Computed values

With DFT-PBEsol, we obtain for WMo [Cmmm] a longest W–neighbour distance in the first coordination sphere of 2.728 Å. Calculations on TaWMoP3 [Amm2, no. 38] with DFT-PBEsol yield a longest W–neighbour distance in the first coordination sphere of 2.464 Å. With DFT-PBEsol, we obtain for WMoSi4 [Cmme, no. 67] a longest W–neighbour distance in the first coordination sphere of 2.619 Å. Calculations on WNb2ReS8 [Pmm2, no. 25] (-1% biaxial strain in the (001) plane) with r2SCAN+D3(BJ) yield a longest W–neighbour distance in the first coordination sphere of 2.406 Å and an ε_zz (z normal to the (001) plane) of 0.293 %.